First-principles data

In experiments on Na2MoCl6 (phase not stated), the formation enthalpy is -1376 kJ/mol (single crystal, 298 K). Na<sub>2</sub>MoCl<sub>6</sub> [P-31m, no. 162] was studied in PBEsol, where its formation enthalpy equals -1.3 eV/atom.
Substitutional antimony on the zinc site (site 1 of 2) in CdZn<sub>2</sub>S<sub>3</sub> [R3m, no. 160] (sublattice concentration 1/8) was studied in r²SCAN, where its total spin magnetic moment of the cell equals 0.999 μ_B and its maximum local spin moment equals 0.335 μ_B.
ScZr<sub>5</sub>N<sub>6</sub> [C2/m, no. 12] was studied in PBEsol, where its Debye temperature Θ<sub>D</sub> from the average sound velocity equals 713.8 K.
Within HISS, substitutional hydrogen on the oxygen site (3-fold site) in LuSeO<sub>3</sub>F [P2<sub>1</sub>/m, no. 11] (sublattice concentration 1/12) (remark: doubtful: differences from other cells or methods may come from unequal k-meshes, smearings or other settings) is found to have a maximum local spin moment of 0.188 μ_B.
Zr<sub>6</sub>NO<sub>2</sub> (001) [Pnnm, no. 58] (slab thickness = 14.6 Å) was studied in MACE-MPA-0 (machine-learned potential), where its surface formation energy equals 1.5 J m⁻².
Within PET-MAD-S 1.6 (machine-learned potential), CaPtAuAl<sub>2</sub> [Fmm2, no. 42] is found to have an atomic volume of 20 Å3/atom.
La<sub>4</sub>SnPTe<sub>2</sub> [P2/m, no. 10] was studied in r2SCAN+SOC, where its electronic density of states near the Fermi level (within about 0.4 eV) equals 0.346 states/eV per atom.
Within HSE06, the (100) surface of AgSn5Sb4 [I4/mmm] (9.0 Å film) is found to have an electronic density of states near the Fermi level (within about 0.2 eV) of 0.459 states/eV per atom.